Q: What does harmonic transition-state theory on optB88-vdW//rev-vdW-DF2 give for BH3(ads) → BH2(ads) + H(ads) on Mo(110) at a (CH3)3CN precoverage of 1.7 nm⁻² (slab cell with a surface area of 1.75 nm²) (remark: the same calculation in rev-vdW-DF2 missed its lab check on clean surfaces' barriers; any barrier to entering the layer is left out)?
A: The log₁₀ of the reaction probability per gas-surface collision at 300 °C, without blocking by the layer is 0.0.